Hf₂B₂N (R3̄m) by r²SCAN -> volume 10.6 Å³ per atom
scheelite-type PbMoO₄, wavelength: 589 by HSE -> refractive index at 589 nm on HSE06's bands 2.29, birefringence at 589 nm on HSE06's bands 0.093
MoTeSe (P6₃mc) by DD-r2SCANH with spin-orbit coupling -> excess of the least direct gap over the band gap by DD-r2SCANH 0.39 eV
Hf₄C₃F₂ (P3̄m1) by r2SCAN+D4 -> shear modulus 58 GPa, Young's modulus 145 GPa
InAsS₄ (I4̄) by r²SCAN -> bulk modulus 19 GPa
HgPtTe₂Cl₂ (P3̄m1) by r2SCAN+rVV10 -> density 7.57 g/cm³, cohesive energy 3.02 eV/atom
Sb₂O₅ (C2/c) by r²SCAN -> magnetic moment 0.00 μB per atom
Pb2TiVO6 (Ima2), (010) surface by r2SCAN+U -> surface energy 0.73 J/m²
Y2SnS4 (R-3m) by r²SCAN -> density 3.87 g/cm³, energy above competing phases 124 meV/atom, cohesive energy 5.07 eV/atom
MgCdIn₂ (P4/mmm) by r²SCAN -> phonon-limited resistivity at 300 K along the best direction in r2SCAN 7.28 μΩ cm, ratio of the highest to the lowest resistivity by direction in r2SCAN 1.23, phonon-limited resistivity at 77 K by Ziman's formula in r2SCAN 1.71 μΩ cm, rise of the phonon-limited resistivity with temperature at 300 K in r2SCAN 0.342 % per K, Drude lifetime of the electrons at 300 K in r2SCAN 6.9 fs, plasma energy in r2SCAN 9.59 eV
Ca₅Sm₂Rh(201) slab (C2/m) by r²SCAN -> work function 2.78 eV
Ag₃NbSe₄ (P4̄3m), temperature: 900, bands: hse06, carriers: electrons, doping: 19 by perturbation theory (r2SCAN) -> electronic permittivity, as AMSET was given it 5.5
Fe₇TaO₁₂ (P1) by r²SCAN -> density 6.11 g/cm³, energy above competing phases 32 meV/atom, cohesive energy 5.60 eV/atom
Co₂TaSn (Fm3̄m) by r²SCAN -> formation energy -0.10 eV per atom
Al₂Si₂O₇ (C2/m) by HSE -> magnetic moment 0.00 μB per atom
NbCoPb(110) slab (F4̄3m), spin-paired calculation by r²SCAN -> surface energy 1.95 J/m²
PrCd₃P₃ (P6₃/mmc), temperature: 600 by self-consistent phonons (a learned potential corrected by r2SCAN, on DFT's structure as the potential relaxed it when warm) -> lowest static frequency in the superlattice at 600 K by SCPH in a potential corrected to r2SCAN 17 cm⁻¹, static frequency of the softest mode that doubles the cell at 600 K by SCPH in a potential corrected to r2SCAN 35 cm⁻¹, static frequency of the lowest optical mode at Γ at 600 K by SCPH in a potential corrected to r2SCAN 17 cm⁻¹, anharmonicity σ at 600 K by SCPH in a potential corrected to r2SCAN 0.36, volume at 600 K by SCPH in a potential corrected to r2SCAN 24.60 Å³ per atom, vibrational free energy at 600 K by SCPH in a potential corrected to r2SCAN -179.2 meV per atom
Li₄RhH₄ (I4/m) by r²SCAN -> formation energy -0.46 eV per atom
BaCaCd₂Sn₂P₄ (R3m) by r²SCAN -> density 5.03 g/cm³, energy above competing phases 29 meV/atom, cohesive energy 3.28 eV/atom
MgZrNi4 (F-43m) by r²SCAN -> density 7.39 g/cm³, energy above competing phases -36 meV/atom, cohesive energy 4.72 eV/atom, states at Fermi level 0.49 per eV per atom
galena (PbS) (Fm-3m) by a fit to the RPA's screening (on r2SCAN's bands) -> inverse range of the screening 1.22 Å⁻¹
KBaHfWO₆(110) slab (F4̄3m) by r2SCAN+rVV10 -> work function 3.39 eV
TiV2CN2 (P63/mmc) by r²SCAN -> bulk modulus 316 GPa
Ti₂Nb₃Co₄CuGe₄Si (I4̄m2) by r²SCAN -> shear modulus 101 GPa, Young's modulus 255 GPa